1. Ti2ReIr2CoAl2 in P-4m2: DFT (PBEsol) volume 13.6 Å³/atom
2. CAl$_4$Cl$_6$O in R3m: DFT (LDA) volume 23.5 Å³/atom
3. Y$_2$ZrIr$_3$ in P4/mmm, (001) plane strained biaxially by -1%: DFT (r2SCAN) volume 19.1 Å³/atom
4. HfPt$_2$ in I4/mmm: WC volume 16.9 Å³/atom
5. K$_2$TiN$_2$ in P$\bar{3}$m1, (0001) plane strained biaxially by -2.4%: hybrid DFT (HSE06) volume 17.7 Å³/atom
6. Co$_5$Ge in P$\bar{3}$m1: hybrid DFT (HSE06) volume 12.0 Å³/atom
7. RuBi$_4$Br$_2$ in I4/m, (110) plane strained biaxially by +3%: PET-OMat-S+D3(BJ) (machine-learned potential) (remark: doubtful: the cells may differ in a second way, such as a distortion that only some of them made, so their differences needn't come from the stated change) volume 30.8 Å³/atom
8. B$_6$PBi$_3$Sb$_2$ in P3m1: DFT (LDA) volume 17.9 Å³/atom
9. Ga$_3$Al$_2$N$_3$P$_2$ in Cm: DFT (PBEsol) volume 14.1 Å³/atom
10. La$_2$Au$_6$Tl in P$\bar{3}$m1: PET-MAD-S 1.6 (machine-learned potential) volume 23.0 Å³/atom
11. Ta$_4$V$_6$GeSi in P$\bar{3}$m1: DFT (r2SCAN) volume 14.8 Å³/atom
12. In$_5$Ga$_2$As$_2$Sb$_5$ in R3m, pressure: 1 GPa: DFT (PBEsol) volume 30.5 Å³/atom